Computed values

We ran HSE06 on r²SCAN geometries on an In atom (bonded to 6 O; 3.37 Å from the defect) at an O vacancy (charge +2; the missing O was bonded to 3 In; nearest metals In at 2.0 Å, In at 2.0 Å, In at 2.2 Å, In at 3.4 Å and In at 3.4 Å) in amorphous In-Zn oxide (In:Zn = 2:1) (remark: such values missed their lab check, which had only other elements; a learned potential made the glass) and found that its ¹¹⁵In NQCC (C_Q) is 258 MHz.

When an In atom (bonded to 6 O; 3.93 Å from the defect) at an O vacancy holding one H (charge -1; as H on metal; the missing O was bonded to 2 In and 2 Zn; nearest metals Zn at 1.9 Å, In at 2.2 Å, In at 2.3 Å, Zn at 2.3 Å and Zn at 3.0 Å) in a-InGaZnO (In:Ga:Zn = 3:1:1) is calculated with r²SCAN (remark: such values missed their lab check, which had only other elements; a learned potential made the glass; it may ionize in a larger cell; metals trap two of the electrons, and in HSE06 such forms are almost never as stable as charge +1; the sign means little, as η is near 1), the ¹¹⁵In NQCC (C_Q) is 141 MHz and the asymmetry parameter η of the electric field gradient tensor is 0.93.

When an In atom (bonded to 4 O; to 6 O without the defect; 2.78 Å from the defect) at an O vacancy (charge 0; the missing O was bonded to 4 In; nearest metals In at 1.7 Å, In at 2.2 Å, In at 2.4 Å, In at 2.8 Å and In at 3.3 Å) in a-In-Ga-O (cation ratio In:Ga = 3:1) is calculated with LAK on r²SCAN geometries (remark: such values missed their lab check, which had only other elements; a learned potential made the glass; it may ionize in a larger cell), the ¹¹⁵In NQCC (C_Q) is -364 MHz.

When an In atom (neighbours O at 2.02, 2.03, 2.10 and 2.10 Å; nearest metal Ga at 3.14 Å; 2.27 Å from the defect) at an O vacancy (charge +2; the missing O was bonded to 3 In and 1 Ga; nearest metals In at 2.3 Å, Ga at 2.4 Å, In at 2.5 Å, In at 3.2 Å and Ga at 3.5 Å) in a-In-Ga-O (cation ratio In:Ga = 2:1) is calculated with r²SCAN (remark: such values missed their lab check, which had only other elements; a learned potential made the glass), the ¹¹⁵In NQCC (C_Q) is 325 MHz and the asymmetry parameter η of the electric field gradient tensor is 0.46.